Computed values

Calculations on B1 barium monotelluride (+2.4% [001] uniaxial strain) with GGA-PBE yield a lowest optical-branch frequency at the BZ center (negative for an imaginary mode) of 70.67 cm-1, a mean high-frequency relative permittivity of 5.914 and a directionally averaged long-wavelength refractive index of 2.432. In experiments on unstrained BaTe (Fm-3m), the refractive index is 2.379 (at 656 nm). In experiments on unstrained BaTe (rock-salt, Fm-3m), the electronic permittivity is 5.66.

With MACE-MPA-0 (machine-learned potential), we obtain for Al₄P₃N in Amm2, No. 38 a lowest optical-branch frequency at the BZ center (negative for an imaginary mode) of 111.0 cm-1.